Calculated properties

Within PBEsol, MgCd₂ZnO₄ (No. 38) is found to have a theoretical smallest direct gap of 0.366 eV. LaRh2SiAs (I4mm) was studied in r²SCAN, where its density equals 8.279 g/cm³, its mean distance to the nearest neighbour equals 2.567 Å, its lattice constant a equals 4.153 Å, its lattice constant c equals 10.41 Å and its mean distance from the Rh site to its 4 nearest neighbours equals 2.461 Å. Within r²SCAN, TiFeTe (F-43m) is found to have a bulk modulus of 158 GPa. Sn₂SeS₃ (No. 166) was studied in B1WC, where its theoretical band gap equals 1.63 eV. Within LDA, ZnAl2SnP4 (I-42m) (on the lattice of ZnAl2SnAs4) is found to have a theoretical smallest direct gap of 0.968 eV. TiWSi₂ (No. 31) was studied in r²SCAN, where its volume equals 14.4 Å³ per atom. ZrInSi2 (P4/mmm) was studied in PBEsol, where its energy of formation equals -0.18 eV per atom. Sc₃NiCu₂ (No. 65) (at 2 GPa) was studied in r²SCAN, where its lattice constant a equals 4.514 Å, its lattice constant b equals 13.49 Å, its lattice constant c equals 3.188 Å, its density equals 5.487 g/cm³, its mean distance to the nearest neighbour equals 2.733 Å and its shortest distance from Ni to its first shell of neighbours equals 2.710 Å.